DFT results

crystal, case, functional, remark, result
amorphous In-Ga-Zn oxide (In:Ga:Zn = 5:1:6), "In atom (neighbours O at 2.10, 2.15, 2.16, 2.19 and 2.20 Å; nearest metal Zn at 2.99 Å; 2.3 Å from the defect) at an O vacancy with one H 3.5 Å away (charge 0; as H on metal; the missing O was bonded to 3 In; the metals nearest to the vacant site are In at 2.0 Å, In at 2.3 Å, In at 2.5 Å, In at 2.8 Å and Zn at 3.4 Å)", LAK on r²SCAN geometries, a learned potential made the glass; it may ionize in a larger cell; this form is never the stable one in HSE06, net s spin on the atom (in its PAW sphere) 0.002 electrons; net p spin on the atom (in its PAW sphere) 0.002 electrons; net d spin on the atom (in its PAW sphere) 0.005 electrons
"initially bare amorphous InGaZnO4, then modified (added HCl: 1.7 per nm²)", "recoil ejection of Cl from the surface, kick along the outward normal to the Cl atom, which has 1 Cl-Ga bond to the surface and lies 0.61 Å below the highest atom, 1.16 nm² cell at 0 K, one trajectory after a recoil of 5.158 eV", r²SCAN molecular dynamics, a learned potential made the glass, rise of the Cl (at 10.3 fs) 0.53 Å; rise of the Cl (at 20.8 fs) 1.00 Å; rise of the Cl (at 34.3 fs) 1.52 Å; rise of the Cl (at 50.8 fs) 2.04 Å; rise of the Cl (at 68.8 fs) 2.51 Å; rise of the Cl (at 91.3 fs) 3.03 Å